1. the gas-phase ligand exchange Ru(C2H5)Cp(CO)2 + SiH2Cl2 → RuHCp(CO)2 + SiHCl2CH2CH3: r2SCAN-D4//ωB97X-D3(BJ) (remark: not checked against measurements) reaction enthalpy at 298 K -81.3 kJ/mol
2. the gas-phase protolysis Rh(cod)Cp + CH3OH → Rh(CH3O)(cod) + CpH, cod: 1,5-cyclooctadiene: r2SCAN-D4//ωB97X-D3(BJ) (remark: the same calculation in ωB97M-V missed its lab check on transition metals' reaction enthalpies) reaction enthalpy at 298 K 145.5 kJ/mol